Calculated properties

At the r2SCAN meta-GGA level, Mn incorporated on the Co sublattice (site 1 of 2) in cubic CoMg (Fd-3m) (1 in every 12 substituted) shows a density of states within about 0.4 eV of the Fermi energy of 0.710 states/eV per atom, a spin polarization near EF of -47.23 % and a highest spin moment of any atom of 3.327 μ_B. At the r2SCAN+D3(BJ) level, Sb incorporated on the S sublattice (site 6 of 7) in trigonal NbS7SeW3 (P3m1) (1 in every 21 substituted) shows a density of states within about 0.4 eV of the Fermi energy of 0.340 states/eV per atom. At the HSEsol level, vanadium incorporated on the Mo sublattice in hexagonal CMo2Si (P-6m2) (1 in every 18 substituted) shows a density of states within about 0.4 eV of the Fermi energy of 0.372 states/eV per atom. According to r2SCAN meta-GGA, tetragonal Fe3Mn2Ni3 (P4mm) has a density of states within about 0.4 eV of the Fermi energy of 0.629 states/eV per atom, a spin polarization near EF of -48.65 % and a highest spin moment of any atom of 3.648 μ_B. At the HISS level, the neutral O interstitial in monoclinic ordered Ta0.5Nb1.5Co3Cu (Cm) (supercell size: 36 atoms) shows a density of states within about 0.4 eV of the Fermi energy of 0.501 states/eV per atom. According to r2SCAN+D3(BJ)-ATM, orthorhombic In2IrO6 (Pnnm) has a density of states within about 0.4 eV of the Fermi energy of 0.529 states/eV per atom. According to r2SCAN+SOC, Ta5Nb3C8 (P4/mmm) has a density of states within about 0.4 eV of the Fermi energy of 0.322 states/eV per atom. At the r2SCAN meta-GGA level, a neutral H interstitial in Sr2CoO2Cl2 (I4/mmm) (35-atom cell) shows a density of states within about 0.4 eV of the Fermi energy of 0.132 states/eV per atom, a spin polarization near EF of -59.51 %, a total spin magnetic moment of the cell of 13.11 μ_B and a highest spin moment of any atom of 2.340 μ_B. At the rev-vdW-DF2 level, MgBi2 (C2/m) shows a density of states within about 0.4 eV of the Fermi energy of 0.450 states/eV per atom. At the HSE06 hybrid DFT level, Pt incorporated on the Rh sublattice (4-fold site) in tetragonal Al4CuLa2Rh3 (P-4m2) (1 in every 12 substituted) shows a density of states within about 0.4 eV of the Fermi energy of 0.595 states/eV per atom. According to HSE06 hybrid DFT, Zr incorporated on the Sc sublattice (8-fold site) in rhombohedral AgPdPt2Sc4 (R-3m) (1 in every 16 substituted) has a density of states within about 0.4 eV of the Fermi energy of 0.513 states/eV per atom. At the r2SCAN meta-GGA level, trigonal C3NbTaV (P3m1) shows a density of states within about 0.4 eV of the Fermi energy of 0.408 states/eV per atom. At the r2SCAN meta-GGA level, Mn2NiPd9Ga2 (Cm) (close pair) shows a density of states within about 0.4 eV of the Fermi energy of 0.524 states/eV per atom, a spin polarization near EF of -27.39 % and a highest spin moment of any atom of 4.252 μ_B. According to r2SCAN+rVV10, tetragonal Al4Ba2CuGa3 (P-4m2) has a density of states within about 0.4 eV of the Fermi energy of 0.335 states/eV per atom. According to DFT-LDA, trigonal MoSe3SnTe (P3m1) has a density of states within about 0.4 eV of the Fermi energy of 0.267 states/eV per atom. According to LAK, monoclinic NbSeSnTe3 (Pm) has a density of states within about 0.4 eV of the Fermi energy of 0.365 states/eV per atom.